DFT results

crystal	space group	method	result
AmS₃	P2₁/m	r2SCAN+rVV10	electronic density of states N(EF) with SO coupling 0.39 per eV per atom
SrLaCuSbO6	Pc	r2SCAN shifted to the HSE06 gap	RI at 589 nm (51° from the c axis) 1.97; index of refraction at 589 nm along a principal axis tilted 35° from a 2.04; principal refractive index at 589 nm (30° from b) 2.05